Formula & Symmetry & Case & Theory & Remark & Result \\
\hline
rhombohedral Hf2CH & No. 166 & (10-10)-oriented surface, 5.7 Å film & PBEsol & - & density of states within about 0.2 eV of the Fermi level 0.556 states/eV per atom \\
rhombohedral Hf2CN & No. 166 & - & PBEsol & - & density of states within about 0.2 eV of the Fermi level 0.220 states/eV per atom; mean Fermi velocity 9.127 10⁵ m/s \\
B2 NiMn & No. 221 & - & WC & - & density of states within about 0.2 eV of the Fermi level 0.752 states/eV per atom; spin polarisation near the Fermi level -65.27 %; largest spin moment on one atom 3.423 μB \\
NbMoS4 & C2/m & sheet, 1 layer & vdW-DF-C09 & - & density of states within about 0.2 eV of the Fermi level 0.508 states/eV per atom \\
RuGe2 & - & slab model of the (111) surface, about 14 Å thick, with Ag for the outermost Ge & PBEsol & - & density of states within about 0.2 eV of the Fermi level 0.454 states/eV per atom \\
monoclinic ZrPtSe2Te2 & No. 6 & - & vdW-DF-cx & doubtful & density of states within about 0.2 eV of the Fermi level 0.154 states/eV per atom \\
pyrite-type copper diselenide & - & (001)-oriented surface, 6.0 Å film & PBE & - & density of states within about 0.2 eV of the Fermi level 0.824 states/eV per atom \\
ordered Hf0.5Ti0.5Si & - & slab model of the (010) surface, about 10 Å thick (on the ordered crystal's own axes) & PBE & - & density of states within about 0.2 eV of the Fermi level 0.708 states/eV per atom \\
orthorhombic Pd4Ni2Si3 & No. 38 & (010)-oriented surface, 15.9 Å film & r²SCAN & - & density of states within about 0.2 eV of the Fermi level 0.254 states/eV per atom \\
TaWO4 & Cmmm & - & LDA & - & density of states within about 0.2 eV of the Fermi level 0.445 states/eV per atom \\
PdPtTe2 & P21/m & - & PBEsol & - & density of states within about 0.2 eV of the Fermi level 0.517 states/eV per atom \\
TiNbSi4 & F222 & (110) surface, 6.3 Å film & r2SCAN+rVV10 & - & density of states within about 0.2 eV of the Fermi level 0.571 states/eV per atom \\